Calculated properties

cubic Pb$_{2}$V$_{2}$O$_{7}$ (lead vanadium oxide) [Fd-3m, No. 227] | PET-MAD-S 1.6 (machine-learned potential) | lowest optical phonon at the zone centre (negative if imaginary): -337.5 cm⁻¹